According to r²SCAN, CuPt-ordered GaP$_{0.5}$As$_{0.5}$ (remark: doubtful: it includes the strain energy of another functional's geometry) has an energy relative to the P3m1 order with 33% unlike pairs of 0.143 meV/atom.
At the r²SCAN level, Cd$_{2}$ZnTe$_{3}$ (P3m1, #156) (P3m1 chemical order, 17% hetero-pairs) (remark: doubtful: it includes the strain energy of another functional's geometry) shows an energy relative to the P3m1 order with 33% unlike pairs of 0.032 meV/atom.
According to PW91, ordered CdS$_{0.5}$Se$_{0.5}$ (P3m1, #156) (P3m1 chemical order, 17% hetero-pairs) (remark: doubtful: it includes the strain energy of another functional's geometry) has an energy relative to the P3m1 order with 33% unlike pairs of -0.486 meV/atom.
At the r2SCAN0 level, ordered Mg$_{0.5}$Zn$_{0.5}$O (P3m1, #156) (P3m1 chemical order, 50% hetero-pairs) (remark: doubtful: it includes the strain energy of another functional's geometry) shows an energy relative to the P3m1 order with 33% unlike pairs of -1.962 meV/atom.